Simulation summary

Task: estimate the r²SCAN result for V₂Bi₄O₁₁ (space group P2₁/c).
Answer: shear modulus 36 GPa and Young's modulus 88 GPa

Task: estimate the r²SCAN result for Mo₃Y₂Si₄ (space group P2₁/c).
Answer: shear modulus 105 GPa and Young's modulus 260 GPa

Task: estimate the r2SCAN+D4 result for ZnTe (space group P4/nmm).
Answer: shear modulus 13 GPa and Young's modulus 33 GPa
When ZnTe (F-43m) is measured, the shear modulus is 23 GPa (polycrystal, 298 K) and the Young's modulus is 61.1 GPa.

Q: What does r²SCAN give for NbHf₄N₅ (space group R3m)?
A: The shear modulus is 171 GPa and the Young's modulus is 427 GPa.

Q: What does r2SCAN+rVV10 give for AgCuIn2Se4 (space group I-4)?
A: The shear modulus is 17 GPa and the Young's modulus is 47 GPa.

Q: What does r²SCAN give for Ni₈MgLaB₂ (space group P6/mmm)?
A: The shear modulus is 73 GPa and the Young's modulus is 191 GPa.

Q: What does r²SCAN give for Co₃La₂ (space group Cmce)?
A: The shear modulus is 15 GPa and the Young's modulus is 41 GPa.

Q: What does r²SCAN give for Sn₁₆CrCa₄₇O₁₆ (space group I4/mmm)?
A: The shear modulus is 49 GPa and the Young's modulus is 115 GPa.